Computed values

[r²SCAN] AuInTe2 (P1, triclinic): calculated Eg = 1.16 eV
[DFT-LDA] SrCaNI (R-3m, rhombohedral): volume per atom = 23.2 Å^3/atom
[r2SCAN+rVV10] Hf2VS3Te3 (P3m1, trigonal), in the unit cell of Hf2NbS3Te3 (remark: without LO-TO splitting): top zone-centre optical mode = 317 cm⁻¹
[DFT-LDA] Rb2NaInCl4 (P2/m, monoclinic): volume per atom = 29.0 Å^3/atom
[MACE-MPA-0 (machine-learned potential)] Ca3Ag2Ge (P4/mmm, tetragonal): polycrystalline shear modulus in the Voigt-Reuss-Hill approximation = 18.73 GPa, VRH-averaged elastic modulus E = 47.87 GPa, elastic modulus C11 = 53.12 GPa, elastic modulus C12 = 26.54 GPa, elastic modulus C13 = 27.82 GPa, elastic modulus C33 = 52.77 GPa
[PET-OMAD-S (machine-learned potential)] PdCu4Sb (F-43m, cubic): E_form = -0.04 eV per atom
[HSE] AuPbAs (P3m1, trigonal), in the unit cell of AuSbAs (remark: without LO-TO splitting): top zone-centre optical mode = 173 cm⁻¹
[r²SCAN] BaAgO4 (P-1, triclinic): volume per atom = 15.8 Å^3/atom
[PBE0] LiAgSc2Se3Te (P1, triclinic): calculated Eg = 3.16 eV
[r2SCAN0] BeCd3Te4 (R3m): calculated Eg = 2.79 eV
[GGA-PBEsol] Mg3ZnSi2O8 (Cm, monoclinic), +1% axial strain in the [001] direction: volume per atom = 8.8 Å^3/atom
[PET-OMat-S (machine-learned potential)] MnCo2Pd (P4mm), at 3 GPa (remark: without LO-TO splitting): top zone-centre optical mode = 261 cm⁻¹